{"compound": "Tl2SrO4", "space_group": "Pnma", "system": "element: O", "method": "DFT-r2SCAN", "formation energy of a surface O vacancy [eV]": 0.55}